First-principles data

Q: What does ωB97M-V//r2SCAN+rVV10 give for the ligand transfer F* + BBr3 → Br* + BFBr2, which hands Br to a top Si atom (originally bonded to 3 O and 1 F) on amorphous SiO2 film surface carrying 4.1 fluorine atoms per nm² (1.45 nm² slab cell) (remark: r2SCAN+rVV10 missed its lab check on barriers; one patch of a glass that a learned potential made; the surface is metastable, as it has a lower form)?
A: The forward activation barrier starting from the adsorbed reactant is 1.59 eV, the saddle-point energy relative to the separated reactants is 1.03 eV, the backward barrier from the adsorbed product state is 1.55 eV and the largest cumulative energy rise from any state to a later one on the reaction and desorption pathway is 1.59 eV.

Task: estimate the rev-vdW-DF2//r2SCAN+rVV10 result for the reaction SiMe3(NHSiMe3) → SiMe3* + NHSiMe3* (dissociative adsorption) on unpassivated Si(100) with a p(2×2) buckled-dimer reconstruction (A_cell = 1.18 nm²) (remark: r2SCAN+rVV10 missed its lab check on barriers).
Answer: E(TS) − E(adsorbed reactants) 0.33 eV, saddle-point energy relative to the reactant asymptote -0.72 eV, activation energy of the backward reaction 1.72 eV and overall kinetic barrier (largest E_later − E_earlier over all pairs of states) 0.33 eV

Q: What does HSE06-D3(BJ)//r2SCAN+rVV10 with a ωB97M-V cluster correction give for the reaction Sb(CH3)3(g) → Sb(CH3)2* + CH3* (dissociative adsorption) at the two atoms of one dimer (bare Ge and bare Ge) on otherwise H-covered Ge(001) with a (2×1) reconstruction (in-plane supercell area 2.56 nm²) (remark: r2SCAN+rVV10 missed its lab check on barriers; one fragment hasn't reached its own site)?
A: The surface reaction barrier from the adsorbed reactant, E_act is 1.74 eV and the ΔE_TS with reactants at infinite separation as reference is 0.16 eV.

Task: estimate the r2SCAN+rVV10 result for the reaction Zn-O + H2O → Zn-OH + H-O of one molecule with one Zn-O bond in amorphous ZnSnO3 (at one 2.06 Å bond picked as typical, with the attacked Zn bonded to 5 O, and the leaving O to 2 Sn and 2 Zn at angles of 104°, 109° and 110° to the bond) (remark: barely checked against measurements; a learned potential made the glass; other bonds change too; probably about 0.2 eV too low, to judge by coupled cluster on molecules; the search is unsure in glasses with a metal; the highest of 2 saddles; the H passes by way of another atom; a higher saddle may lie on the way).
Answer: reaction barrier measured from the molecule's most stable state beside the bond 0.34 eV